Crystal & Space group & Functional & Calculated least direct gap [eV] & Quasiparticle weight at valence top & Quasiparticle weight at conduction bottom & Calculated band gap with spin-orbit coupling [eV] & Calculated least direct gap with spin-orbit coupling [eV] \\
\hline
ordered BeSe$_{0.5}$S$_{0.5}$ & I$\bar{4}$2d & GW (G0W0@r²SCAN) & 4.48 & 0.81 & 0.83 & 4.41 & 4.41 \\